DFT results

| compound | case | theory | remark | log₁₀ of the first-order rate constant for reaction from the adsorbed state, in s⁻¹, at 100 °C | log₁₀ of the first-order rate constant for reaction from the adsorbed state, in s⁻¹, at 200 °C | log₁₀ of the first-order rate constant for reaction from the adsorbed state, in s⁻¹, at 300 °C | log₁₀ of the first-order rate constant for reaction from the adsorbed state, in s⁻¹, at 400 °C |
|---|---|---|---|---|---|---|---|
| low-cristobalite SiO₂(101) with 4.9 single silanol groups per square nanometre | reaction O-SiHCl2* + H2O + H2O → O-SiHCl(OH)* + HCl + H2O (co-reactant's ligand exchange; following O-H* + SiHCl3 → O-SiHCl2* + HCl; the grafted Si is bonded to one O of the surface), lateral cell area of 1.63 nm² | transition-state theory on ωB97M-V//r2SCAN+rVV10 with a CCSD(T) cluster correction | r2SCAN+rVV10 missed its lab check on barriers; a higher saddle may lie on the way; the products lie above the transition state | 3.0 | 4.9 | 6.0 | 6.9 |